Calculated properties

CeTe$_3$ (No. 63)
functional: vdW-DF3-opt2
Ce spin moment: 0.76 Bohr magnetons